{"compound": "clean GaN(10-10) surface", "system": "neutral Sc atom on Ga's site, A = 1.32 nm² per surface cell", "method": "r²SCAN+rVV10", "remark": "this method missed its lab check", "ΔE_seg from layer 6 to the surface layer, negative when the atom prefers the surface layer [eV]": -0.59, "segregation energy from the sixth atomic layer to the second atomic layer, negative if favourable [eV]": -0.17, "total-energy difference E_3rd layer − E_6th layer [eV]": -0.08, "segregation energy from the sixth to the fourth atomic layer, negative if favourable [eV]": 0.01}